Pt5IrMo2 [Amm2, No. 38] / DFT (PBEsol) / formation energy: -0.24 eV/atom